DFT results

When Ba10N5ClF4 [R-3m] is calculated with r2SCAN with spin–orbit coupling, the valence-band spin splitting Δv is 0.00 meV, the linear-in-k valence-band spin-splitting parameter is 0.00 eV Å, the SOC-induced conduction-band spin splitting is 0.00 meV and the k-linear conduction-band spin-splitting coefficient is 0.00 eV Å. When rubidium monofluorophosphate [Pnma] is calculated with r²SCAN, the ΔEf is -2.6 eV per atom. We ran r2SCAN+rVV10 on C26H18N8O6 [P-1] and found that its electron occupation of the 2p subshell per carbon atom is 2.5, its carbon 2p band centre (filled states only, valence band top at zero) is -5.86 eV, its electron occupation of the 1s subshell per hydrogen atom is 0.6, its hydrogen 1s band centre (filled states only, valence band top at zero) is -6.77 eV, its electron occupation of the 2p subshell per oxygen atom is 4.5 and its oxygen 2p band centre (filled states only, valence band top at zero) is -4.52 eV. We ran r²SCAN on La2Cu3 [Cmcm] and found that its elastic stiffness constant C11 is 69.7 GPa, its elastic stiffness constant C12 is 40.0 GPa, its elastic stiffness constant C13 is 43.8 GPa, its elastic stiffness constant C22 is 75.0 GPa, its elastic stiffness constant C23 is 60.8 GPa and its elastic stiffness constant C33 is 84.9 GPa. When Lu(NH3)Cl3 [P-1] is calculated with r2SCAN+rVV10, the mean Bader effective charge QB of Lu is 2.15 e, the mean Bader effective charge QB of N is -1.26 e, the mean Bader effective charge QB of H is 0.44 e and the mean Bader effective charge QB of Cl is -0.73 e. When K2SrCeSe4 [P2/m] is calculated with HSE06, the theoretical smallest direct band-gap energy Eg,dir is 1.93 eV, the theoretical Eg (with SOC) is 1.58 eV and the theoretical minimum direct band gap with spin-orbit coupling is 1.74 eV. When BaPdAl3 [Cmcm] is calculated with r²SCAN, the theoretical Eg is 0.0 eV. When La2NiAu [Pmc2_1] is calculated with r²SCAN, the mean atomic volume is 25 A^3/atom. When NiPtSn2 [P-3m1] is calculated with r²SCAN, the minimum Ni–Pt interatomic distance is 2.62 angstrom and the minimum Ni–Sn interatomic distance is 2.63 angstrom. We ran r2SCAN+U+rVV10 on Rb2SrMnI6 [R-3] and found that its average QTAIM atomic volume of Rb is 32.5 Å³, its average QTAIM atomic volume of Sr is 20.2 Å³, its average QTAIM atomic volume of Mn is 13.6 Å³ and its average QTAIM atomic volume of I is 54.8 Å³. When Ca2Ir [I4/mcm] is calculated with r²SCAN, the electronic density of states at the Fermi level N(EF) is 0.53 per eV per atom. When La2Ni3CuP4 [P-4m2] is calculated with r²SCAN, the plasma frequency is 3.27 eV, the rms band velocity at the Fermi level is 4.57 ×10⁵ m/s, the bulk resistivity × electron mean free path is 22.3 ×10⁻¹⁶ Ω m², the lowest plasma frequency ωp is 2.55 eV, the maximum plasma frequency is 3.58 eV and the ρλ product along the best axis is 18.4 ×10⁻¹⁶ Ω m². We ran r²SCAN on Rh2SbAs [Pmc2_1] and found that its rhodium 4d density of states at the Fermi energy per eV per rhodium atom is 0.50, its antimony 5s density of states at the Fermi energy per eV per antimony atom is 0.049, its antimony 5p density of states at the Fermi energy per eV per antimony atom is 0.21, its arsenic 4s density of states at the Fermi energy per eV per arsenic atom is 0.099 and its arsenic 4p density of states at the Fermi energy per eV per arsenic atom is 0.21. When BiCrPoO6 [P-31c] is calculated with r²SCAN, the minimum Cr–O interatomic distance is 1.95 angstrom, the minimum Po–O interatomic distance is 2.09 angstrom and the minimum Bi–O interatomic distance is 2.38 angstrom. We ran r2SCAN shifted to the HSE06 gap with spin–orbit coupling on CsUO3Cl [P21/m] and found that its RI (long-wavelength limit) is 1.81, its high-frequency relative permittivity is 3.26, its refractive index n (λ = 589 nm) is 1.85, its birefringence Δn at long wavelengths is 0.081, its Δn at 589 nm is 0.099 and its Abbe number Vd is 21. When CaAu6Ga3 [P1] is calculated with r²SCAN, the electron occupation of the 5d subshell per gold atom is 9.7, the centroid of the occupied Au 5d PDOS (EF = 0) is -4.78 eV, the electron occupation of the 4s subshell per gallium atom is 1.4, the centroid of the occupied Ga 4s PDOS (EF = 0) is -6.57 eV, the electron occupation of the 4p subshell per gallium atom is 2.4 and the centroid of the occupied Ga 4p PDOS (EF = 0) is -3.68 eV. We ran r²SCAN on SrCaZnAl [F-43m] and found that its absorptive part of the interband relative permittivity at 3 eV is 5.3 and its absorptive part of the interband relative permittivity at 5 eV is 4.7. When Ni4Pt5 [I4/mmm] is calculated with r²SCAN, the bulk modulus is 230 GPa. We ran r²SCAN on Zr4RhAl [I422] and found that its unscreened free-carrier plasma energy ħω_p is 2.90 eV, its smallest principal value of unscreened ħω_p is 2.12 eV, its lowest plasmon energy ħω_pl is 16.82 eV, its localized surface plasmon resonance quality factor −ε1/ε2 at 633 nm is 0.35, its solar energy absorption of an opaque layer is 36 % and its visible light transmittance of a 10 nm film is 25 %. We ran r2SCAN+rVV10 on SnSeS [P63mc] and found that its me* is 0.35 m₀. We ran r²SCAN on TiCr3Ge2C2 [P3m1] and found that its average QTAIM atomic volume of Ti is 9.2 Å³, its average QTAIM atomic volume of Cr is 9.4 Å³, its average QTAIM atomic volume of Ge is 19.5 Å³ and its average QTAIM atomic volume of C is 11.0 Å³. We ran r²SCAN on Sr2CaCu9 [R-3m] and found that its hyperbolic spectral bandwidth Δ(ħω) is 0.00 eV and its absorptive part ε2 of the interband dielectric function averaged from 800 to 2500 nm is 45. When MgPtZn2 [Fm-3m] is calculated with r²SCAN, the mean Bader effective charge QB of Mg is 1.62 e, the mean Bader effective charge QB of Pt is -1.66 e and the mean Bader effective charge QB of Zn is 0.02 e. When Sc4GeTeSe2 [P2/m] is calculated with r²SCAN, the electron occupation of the 3d subshell per scandium atom is 1.9, the centroid of the occupied Sc 3d PDOS (EF = 0) is -2.92 eV, the electron occupation of the 4s subshell per germanium atom is 1.5, the centroid of the occupied Ge 4s PDOS (EF = 0) is -8.82 eV, the electron occupation of the 4p subshell per germanium atom is 3.4 and the centroid of the occupied Ge 4p PDOS (EF = 0) is -2.26 eV.